## beta-trisilicon tetranitride, Mg(Si)–Hf(Si) center, M_tot = 0 μ_B at q = 0, M_tot = 1 μ_B at q = -1
DD-r2SCAN results
remark: one vibration describes it poorly; from an extrapolated curve; such values missed their lab check
dimensionless Huang–Rhys coupling constant S for the defect relaxing in charge state 0 from its charge -1 geometry: 18

## titanium monosilicide (Pnma), Y(Ti) defect
DFT (r2SCAN) results
remark: not checked against measurements
defect formation energy of dissolved Y, chemical potentials fixed by bulk Y and bulk Ti: 1.21 eV

## [Bi(C₂H₆NO)(C₂H₈NO)(H₂O)₄]³⁺(aq), distorted pentagonal bipyramidal, singlet, ligand bound by 1 alcohol O, 1 alcohol OH and 1 amine N, protonated at amine N and coordinated alcohol O; ligand, in any protonation state: ethanolamine
ωB97M-V/SMD//B3LYP-D4 with no outer waters results
Bi charge in Knizia's intrinsic atomic orbital scheme: 1.73 e
IAO-derived net charge of bound C₂H₆NO: -0.19 e
IAO-derived net charge of bound C₂H₈NO: 0.98 e
mean IAO partial charge on the H₂O ligands: 0.12 e
most positive IAO partial charge among the hydrogen atoms: 0.434 e

## monoclinic ZrO2 (P21/c), Cl on O's site next to Ga on Zr's site, charge -1, spin 1/2, on the O site with 3 Zr at a mean 2.09 Å, about C1 symmetry, nucleus: Ga with 5 O at 1.90 to 2.11 Å and 1 Cl at 2.34 Å, part of the defect, 4.63 Å from the atom with the most spin
hybrid DFT (HSE06) results
remark: this charge is never the stable one
net spin within the atom's Voronoi cell: 0.000 electrons

## reaction of neutral HF with SiF₃-CH₂Cl in water that breaks the Si-C bond (cluster model of an as-made or post-plasma low-k film), 3 added explicit waters, c(etchant) = 1 mol/L, along the associative path
r2SCAN-D4/SMD//B3LYP-D4 results
remark: this method missed its lab check
relative Gibbs energy of the pre-reactive complex (25 °C, separated reactants as zero): 25.2 kJ/mol
Gibbs energy of the first transition state relative to the separated reactants (Si-F forms, Si-O forms and H transfer, 25 °C): 55.3 kJ/mol
ΔG(separated reactants → intermediate adduct) at 25 °C: 20.1 kJ/mol
ΔG‡(TS2) with respect to the separated reactants for Si–C scission with H transfer at 25 °C: 111.8 kJ/mol
product-complex free energy at 25 °C, referenced to the free reactants: -98.5 kJ/mol

## fluorinated monoclinic HfO2(-111), with 18.3 F per nm², after adding 6.1 HF per nm², one impact of a neutral 50 eV Ar atom, perpendicular incidence, aimed 0.1 Å off the highest Hf atom, path 1.11 Å from F (1.6 Å above the top) and 1.72 Å from F (1.2 Å above the top), substrate at 0 K, at maximum force on the projectile
r2SCAN molecular dynamics results
remark: the total energy wasn't well conserved; one trajectory, not a mean
E_kin,proj: 4.42 eV

## the aqueous cleavage of the Si-C bond of SiF3-CF3 (a cluster model of a low-k film, as made or after a plasma) by F⁻, 3 further explicit waters, etchant at 1 mol/L, associative path
r2SCAN-D4/SMD//B3LYP-D4 results
remark: this method missed its lab check; the change with temperature is unreliable
base-10 logarithm of the per-bond Eyring rate in s⁻¹ at 80 °C and an etchant concentration of 1 mol L⁻¹: -3.9

## C (Fd-3m), N on C's site next to O on C's site, charge 0, spin 1/2, about Cs symmetry, nucleus: N with 3 C at 1.44 to 1.46 Å, part of the defect, 2.98 Å from the atom with the most spin
hybrid DFT (HSE06) results
principal component of A(¹⁴N) with the smallest absolute value: 2.76 MHz
intermediate-magnitude principal value of the ¹⁴N hyperfine tensor: 2.79 MHz
largest-magnitude principal value of the ¹⁴N hyperfine tensor: 4.08 MHz
part of the ¹⁴N hyperfine constant a_iso due to core-electron spin polarization: -0.19 MHz

## B1 magnesium monoxide, N(O)–Li(Mg) center, charge 0, spin 1, about C2v symmetry, nucleus: O with 6 Mg at 2.09 to 2.14 Å, 2.92 Å from the atom with the most spin, mean of 2 alike
hybrid DFT (HSE06) results
¹⁷O A-tensor eigenvalue of smallest magnitude: 0.29 MHz
intermediate-magnitude principal value of the ¹⁷O hyperfine tensor: 0.30 MHz
largest-magnitude principal value of the ¹⁷O hyperfine tensor: -13.2 MHz
core-polarization contribution to the ¹⁷O isotropic hyperfine coupling constant: 3.52 MHz

## Hf(NEtMe)4 adsorbed on GaN(0001), with OH on three in four of the top Ga atoms and H2O on the rest, coverage 0.95 × 10¹⁴ cm⁻², molecular state
RPBE-D3//r2SCAN+rVV10 results
remark: not checked against measurements; the slab has an unscreened polarization field; the surface is metastable, as it has a lower form
adsorption energy, defined as E(adsorbate/surface) − E(surface) − E(free adsorbate): -0.63 eV

## amorphous In-Zn-O with In:Zn = 1:5, In atom (with a share of the trapped electrons; neighbours O at 2.12, 2.15 and 2.20 Å; nearest metal Zn at 2.73 Å; 4.56 Å from the defect) at interstitial H (charge -1; as a hydroxyl; nearest metals Zn at 2.4 Å, Zn at 2.6 Å, Zn at 2.7 Å, Zn at 2.9 Å and Zn at 3.0 Å)
HSE06 on r2SCAN geometries results
remark: such values missed their lab check, which had only other elements; a learned potential made the glass; it may ionize in a larger cell; metals trap two of the electrons, and in HSE06 such forms are almost never as stable as charge +1
¹¹⁵In quadrupolar coupling constant C_Q: -258 MHz
EFG asymmetry parameter η: 0.57

## cubic yttrium sesquioxide (Ia3̄), Bi(Y) defect, minimum-energy configuration at every charge state
hybrid DFT (HSE06) results
remark: its two charges lie on unlike sites or axes; not checked against measurements
ε(0/-2) − E_VBM at ΔV/V = -1.5% (hydrostatic): 4.734 eV
ε(0/-2) − E_VBM at ΔV/V = +1.5% (hydrostatic): 4.573 eV
thermodynamic transition level 0/-2 above the valence band edge for -2% biaxial strain on (001), in the most stable defect orientation: 4.726 eV
thermodynamic transition level 0/-2 above the valence band edge for +2% biaxial strain on (001), in the most stable defect orientation: 4.475 eV
Fermi level above EV at which the stable charge state changes between 0 and -2, for the lowest-energy defect orientation at -1% strain under uniaxial stress along [110]: 4.661 eV
Fermi level above EV at which the stable charge state changes between 0 and -2, for the lowest-energy defect orientation at +1% strain under uniaxial stress along [110]: 4.616 eV